First-principles data

Crystal; Symmetry; Functional; Hole mass (at 10° from the normal to the ab plane) [m_e]; Hole mass (at 10° from a) [m_e]; Hole mass (along b) [m_e]
Ge4Te3S; P2/c; r2SCAN+rVV10; 0.056; 0.10; 0.41